Calculated properties

tetragonal yttrium oxytelluride (Y₂O₂Te) (No. 139) / r2SCAN+rVV10 / density: 5.91 g/cm³ / energy above competing phases: -128 meV/atom / cohesive energy: 6.68 eV/atom